Calculated properties

- Ni(NH₃)₂Br₂ [Imm2]: r2SCAN+rVV10 formation energy -0.5 eV per atom
- LiGdAl₂ [Fm3̄m]: DFT-r2SCAN formation energy -0.2 eV per atom
- BaSrMn2O6 [Fm-3m]: r2SCAN+U formation energy -2.4 eV per atom
- NeLiBr [P63mc]: r2SCAN+D4 formation energy -1.1 eV per atom
- cubic perovskite barium zirconium oxide: r2SCANh formation energy -3.6 eV per atom [measured: formation enthalpy = -1779.4 kJ/mol]
- Na₂In₂GeS₆ [I4̄2d]: r2SCAN+rVV10 formation energy -0.9 eV per atom
- SrOs₂O₆ [R32]: DFT-r2SCAN formation energy -1.6 eV per atom
- Co₂Nb₄O₁₃ [C2/m]: r2SCAN+U formation energy -2.5 eV per atom
- K₆Co₄O₁₁ [C2/m]: DFT-HSE06 formation energy -1.3 eV per atom
- RbFeO2 [P212121]: DFT-r2SCAN formation energy -1.8 eV per atom
- YFe₂O₄ [R3̄m]: r2SCAN+U formation energy -2.4 eV per atom
- cubic KCdF3 [Pm-3m]: DFT-r2SCAN formation energy -2.7 eV per atom